First-principles data

bare ruthenium(0001), reaction Ru(acac)3 → Ru(acac)2* + acac* (Ru(acac)3 = tris(acetylacetonato)ruthenium) at a full inhibitor layer of aniline (bound by aniline → C6H6N* + ½ H2; 1.9 per nm²), less one molecule per cell,, 1.57 nm² cell | optB88-vdW//r2SCAN+rVV10 (remark: not checked against measurements; its electronic state is in doubt) | ΔE_r for forming the adsorbed products from the non-interacting reactants: -2.19 eV
amorphous Si3N4 with 4.3 NH2 and 4.3 NH per nm², reaction N-H* + Ru(tmm)(CO)3 → N-Ru(CO)3(tmm·H)* (Ru(tmm)(CO)3 = tricarbonyl(trimethylenemethane)ruthenium) at a full inhibitor layer of pinacolborane (bound by HBpin + H* → BC6H12O2* + H2; 1.7 per nm²), 1.16 nm² cell, gas at 10 Pa | transition-state theory on rev-vdW-DF2//r2SCAN+rVV10 (remark: not checked against measurements; its edge-sharing tetrahedra may be unusually reactive; one patch of a glass that a learned potential made; the slab has a lower form; with estimated vibrations) | Arrhenius parameter E_a for the rate constant from the adsorbed state at 250 °C: 1.38 eV | base-10 logarithm of the unimolecular rate constant from the adsorbed state in s⁻¹ at 250 °C: -0.1 | log10 of the backward rate constant (s⁻¹) at 250 °C: 8.2 | log10 of the forward rate per site in s⁻¹ at 250 °C, ignoring the reverse reaction: -10.1
bare copper(111), reaction Ru(acac)2(CO)2 → Ru(acac)(CO)2* + acac* (Ru(acac)2(CO)2 = bis(acetylacetonato)dicarbonylruthenium) at a full inhibitor layer of aniline (bound by aniline → C6H6N* + ½ H2; 5.4 per nm²), less one molecule per cell,, 1.48 nm² cell, gas at 10 Pa | transition-state theory on rev-vdW-DF2//r2SCAN+rVV10 (remark: not checked against measurements; a higher saddle may lie on the way; a product has no bond to the surface, and might desorb; a surface atom is drawn up, over an unknown barrier; an unconfirmed saddle; the inhibitors move aside, over an unknown barrier; the product can fall back, so it assumes a further step that takes 1 s; with estimated vibrations) | log10(net TOF / s⁻¹) at 150 °C, without competing reactions: -31.7 | log10(net TOF / s⁻¹) at 250 °C, without competing reactions: -28.3 | log10(net TOF / s⁻¹) at 350 °C, without competing reactions: -26.0
amorphous SiO2 with 4.1 OH per nm², reaction C10H23OSi* + H* → C10H24OSi at a full inhibitor layer of (dimethylamino)dimethyl(octyl)silane (bound by SiMe2(nOct)(NMe2) + H* → SiC10H23* + C2H7N; 2.8 per nm²), 1.45 nm² cell | transition-state theory on optB88-vdW//r2SCAN+rVV10 (remark: r2SCAN+rVV10 missed its lab check on layers' densities and losses; one patch of a glass that a learned potential made; the slab has a lower form; with estimated vibrations) | activation energy from the local Arrhenius slope for gaseous product desorption at 250 °C: 1.52 eV | log10 of the rate coefficient for desorption of the gaseous product in s⁻¹ at 250 °C: 4.8
Si(100)-(2×1), with one H on each dimer atom, carrying the product of RuO4 → RuO3* + O* (with further changes of bonds, opening one of the surface's Si-Si bonds, with one of its O inserted into a bond of the surface), reaction RuO(μ-O)2* + H2 → RuH(OH)(μ-O)2*, 1.18 nm² cell, gas at 10 Pa | transition-state theory on optB88-vdW//r2SCAN+rVV10 (remark: not checked against measurements; its electronic state is in doubt; other bonds change too; the precursor's own reaction is doubtful; the reference surface relaxed to a lower form; the surface rearranged as it relaxed) | log10 of the backward rate constant (s⁻¹) at 250 °C: 3.4
bare Mo(110), reaction Mo(cht)(CO)3 → Mo(cht)(CO)2* + CO* (Mo(cht)(CO)3 = tricarbonyl(cycloheptatriene)molybdenum) at a full inhibitor layer of pyridine (bound by pyridine → C5H4N* + ½ H2; 4.6 per nm²), 1.54 nm² cell, gas at 10 Pa | transition-state theory on r2SCAN+rVV10 (remark: not checked against measurements; a spectator ligand has slipped on or left its metal; from a constrained structure, not a true saddle; the inhibitors move aside, over an unknown barrier; the top is only an upper limit; the top may be a constrained point on the way into the layer; the top of the way in, as none of the reaction's own was located; with estimated vibrations) | log₁₀ of the Arrhenius prefactor for the surface reaction starting from the adsorbed state, in s⁻¹, at 250 °C: 10.1
amorphous Al2O3 with 7.2 F per nm², bis(cyclopentadienyl)ruthenium adsorbed, 1.11 nm² cell, gas at 10 Pa | transition-state theory on optB88-vdW//r2SCAN+rVV10 (remark: not checked against measurements; one patch of a glass that a learned potential made; the slab has a lower form) | log10(θ) at adsorption-desorption equilibrium for the intact molecule, 250 °C, reactions ignored: -3.2
bare cubic TaN(100), distorted, MoCl5 adsorbed on a full inhibitor layer of pyridine (bound by pyridine → C5H4N* + ½ H2; 5.2 per nm²), 1.54 nm² cell | transition-state theory on rev-vdW-DF2//r2SCAN+rVV10 (remark: not checked against measurements; each molecule is taken to wait as the bound ion; the adsorbed precursor is ionized, so this holds only at about one per cell; the ideal slab's distortion is peculiar to this cell; the reference layer relaxed to a lower form; with estimated vibrations) | Arrhenius parameter E_a of molecular desorption at 400 °C: 1.90 eV | base-10 logarithm of the rate constant for desorption of the intact molecule in s⁻¹ at 250 °C: -1.5 | base-10 logarithm of the rate constant for desorption of the intact molecule in s⁻¹ at 400 °C: 2.6 | base-10 logarithm of the rate constant for desorption of the intact molecule in s⁻¹ at 550 °C: 5.2
Si0.5Ge0.5(100)-(2×1):H (1 H per dimer atom), reaction PH2(tBu) → PH2* + tBu* (opening one of the surface's Si-Ge bonds; PH2(tBu) = (tert-butyl)phosphine), 1.22 nm² cell, gas at 10 Pa | transition-state theory on HSE06-D3(BJ)//r2SCAN+rVV10 (remark: r2SCAN+rVV10 missed its lab check on sticking probabilities; a lower path may exist; one random arrangement of the alloy; with estimated vibrations) | base-10 logarithm of the unimolecular rate constant from the adsorbed state in s⁻¹ at 250 °C: -8.2
non-crystalline Ta2O5 with 4.7 surface OH groups per square nanometer, MoO2Cl2 adsorbed on a full inhibitor layer of acetylacetone (enol) (bound by Hacac + OH* → C5H7O2* + H2O; 3.1 per nm²), 1.27 nm² cell | r2SCAN+rVV10 (remark: one patch of a glass that a learned potential made; the adsorbed precursor has a lower state, perhaps behind a barrier; the slab has a lower form) | nearest-neighbor distance from the molecule's Mo to surface O: 2.19 Å | vertical position of the precursor's Mo atom relative to the topmost non-hydrogen atom of the unperturbed layer, positive above: -1.7 Å | net Bader charge of the adsorbed molecule: -0.16 e
TiN(111), with a full layer of O in the places of the next N, and H on one O in three, carrying the product of O-H* + WCl5 → O-WCl4* + HCl, H2 adsorbed, 0.93 nm² cell | RPBE//r2SCAN+rVV10 (remark: not checked against measurements; the precursor's own reaction is doubtful) | molecular adsorption energy (negative if bound): 0.32 eV
Cu2O(100) with 5.6 bridging OH per nm² (a model of copper's native oxide), carrying the product of O-H* + MoO2Br2 → O-MoO2Br* + HBr, H2 adsorbed, 1.43 nm² cell | transition-state theory on rev-vdW-DF2//r2SCAN+rVV10 (remark: not checked against measurements) | Arrhenius parameter E_a of molecular desorption at 250 °C: 0.01 eV | base-10 logarithm of the rate constant for desorption of the intact molecule in s⁻¹ at 150 °C: 12.2 | base-10 logarithm of the rate constant for desorption of the intact molecule in s⁻¹ at 250 °C: 12.2 | base-10 logarithm of the rate constant for desorption of the intact molecule in s⁻¹ at 350 °C: 12.3 | base-10 logarithm of the rate constant for desorption of the intact molecule in s⁻¹ at 450 °C: 12.2
bare tungsten(110), reaction [C4H9S]* + HfI4 → I* + [C4H9S]HfI3 at a full inhibitor layer of butanethiol (bound by BuSH → C4H9S* + ½ H2; 6.1 per nm²), less one molecule per cell,, 1.48 nm² cell, gas at 10 Pa | transition-state theory on optB88-vdW//r2SCAN+rVV10 (remark: not checked against measurements; from a constrained structure, not a true saddle; the reference layer relaxed to a lower form; the top may be a constrained point on the way into the layer; with estimated vibrations) | log10(net TOF / s⁻¹) at 150 °C, without competing reactions: -23.9 | log10(net TOF / s⁻¹) at 250 °C, without competing reactions: -19.6 | log10(net TOF / s⁻¹) at 350 °C, without competing reactions: -16.7
bare Co(0001), reaction CoCp2 → Co(C5H5)* + C5H5* (CoCp2 = bis(cyclopentadienyl)cobalt) at a full inhibitor layer of butanethiol (bound by BuSH → C4H9S* + ½ H2; 6.1 per nm²), less one molecule per cell,, 1.47 nm² cell, gas at 10 Pa | transition-state theory on r2SCAN+rVV10 (remark: not checked against measurements; a surface atom is drawn up, over an unknown barrier; from a constrained structure, not a true saddle; the final products' energy is unknown; the inhibitors move aside, over an unknown barrier; with estimated vibrations) | log10(net TOF / s⁻¹) at 150 °C, without competing reactions: -43.8 | log10(net TOF / s⁻¹) at 250 °C, without competing reactions: -35.7 | log10(net TOF / s⁻¹) at 350 °C, without competing reactions: -30.1
non-crystalline HfO2 with 6.7 surface OH groups per square nanometer, HfCl4 adsorbed on a full inhibitor layer of butanoic acid (bound by nPrCOOH + OH* → C4H7O2* + H2O; 5.0 per nm²), 1.19 nm² cell, gas at 10 Pa | transition-state theory on ωB97M-V//r2SCAN+rVV10 (remark: not checked against measurements; one patch of a glass that a learned potential made; with estimated vibrations) | log10(θ) at adsorption-desorption equilibrium for the intact molecule, 250 °C, reactions ignored: -8.3
AlN(0001), with NH2 on three in four of the top Al atoms and NH3 on the rest, carrying the product of Mo(C6H6)2 → Mo(C6H6)* + C6H6, reaction Mo(C6H6)* + H2 → Mo(H2)* + C6H6 (with the co-reactant's H-H bond parted), 1.00 nm² cell, gas at 10 Pa | transition-state theory on r2SCAN+rVV10 (remark: not checked against measurements; a lower path may exist; from a constrained structure, not a true saddle; its electronic state is in doubt; the polar slab has an unscreened field; the precursor's own reaction is doubtful; with estimated vibrations) | log10(net TOF / s⁻¹) at 150 °C, without competing reactions: -10.5 | log10(net TOF / s⁻¹) at 250 °C, without competing reactions: -7.7 | log10(net TOF / s⁻¹) at 350 °C, without competing reactions: -5.8 | log10(net TOF / s⁻¹) at 450 °C, without competing reactions: -4.5